Calculated properties

(1 0 0)-oriented SrPd2GaSi surface [P4/nmm, no. 129], 4.3 Å thick
functional: HSE03
work function Φ: 3.36 eV

Ti2VO4 [Fdd2], (100) surface, 7.1 Å film
functional: DFT (PBEsol)
work function Φ: 3.95 eV

(10-10)-oriented Ta2AlC MAX phase surface [P63/mmc, no. 194], 10.6 Å thick
functional: r2SCAN+SOC
work function Φ: 4.23 eV

(1 1 0)-oriented Ca2Zn3Ge surface [Pmc21, no. 26], 3.8 Å thick
functional: hybrid DFT (HSE06)
work function Φ: 4.25 eV

(11-20)-oriented ZrNb3C3 surface [R3m, no. 160], 7.9 Å thick
functional: r2SCAN+SOC
work function Φ: 3.37 eV

Pu [Fddd], (100) surface, 9.6 Å film
functional: PBEsol+SOC
work function Φ: 3.33 eV

(0 1 0)-oriented Ag2Cr2SiS6 surface [C2/m, no. 12], 5.1 Å thick
functional: WC
remark: not the ground state
work function Φ: 4.77 eV

Ir2CoNi, film, in (100) orientation,, approximately 7 Å thick
functional: hybrid DFT (HSE06)
remark: doubtful
work function Φ: 4.90 eV

YRh2B2C, film, in (100) orientation,, ~8 Å thick, outermost Rh replaced by Pd
functional: DFT (r2SCAN)
work function Φ: 4.14 eV

Mg4PdAl [I422], (100) surface, 10.1 Å film
functional: r2SCAN+rVV10
work function Φ: 3.66 eV

(0 0 1)-oriented perovskite sodium iron trifluoride surface, 8.1 Å thick
functional: DFT (PBEsol)
work function Φ: 3.50 eV

MgMnGe, (100) film, about 8 Å thick, with Zn for the outermost Mg
functional: DFT (LDA)
work function Φ: 4.30 eV

Hf2TiTe6 [C2/m], sheet, 1 layer
functional: DFT (r2SCAN)
work function Φ: 4.87 eV

BaZn2Sb2, film, in (100) orientation,, thickness ≈ 13 Å, indices referred to the ordered cell, Cd substituted for the outermost Zn
functional: DFT (PBEsol)
work function Φ: 3.84 eV

TaIr [I41/amd], (100) surface, 9.7 Å film
functional: DFT (PBEsol)
work function Φ: 4.61 eV

(1 1 0)-oriented Rh3Cu4 surface [I4/mmm, no. 139], 9.4 Å thick
functional: DFT (LDA)
work function Φ: 5.18 eV

(11-20)-oriented HfZrCN surface [P3m1, no. 156], 8.0 Å thick
functional: DFT (PBEsol)
work function Φ: 3.53 eV

TaMo3Se8 [Pm, no. 6], atomically thin sheet, 1L
functional: DFT (LDA)
work function Φ: 5.40 eV

Ir2CoZn [I-4m2], (100) surface, 3.7 Å film
functional: DFT (r2SCAN)
work function Φ: 4.13 eV

ScFeIrRh [F-43m], (110) surface, 8.7 Å film
functional: DFT (PBEsol)
work function Φ: 4.34 eV

(0 1 0)-oriented Y3Ir surface [Pnma, no. 62], 4.6 Å thick
functional: DFT (PBEsol)
work function Φ: 2.78 eV

Mg2Si (magnesium silicide) [Pnma, no. 62], (0 0 1) slab, 4.0 Å thick
functional: DFT (LDA)
work function Φ: 3.07 eV

(10-10)-oriented YSc2Al6 surface [P6/mmm, no. 191], 6.7 Å thick
functional: DFT (r2SCAN)
work function Φ: 4.45 eV

(1 0 0)-oriented La4Sn2O surface [I4/mmm, no. 139], 4.8 Å thick
functional: DFT (LDA)
work function Φ: 2.79 eV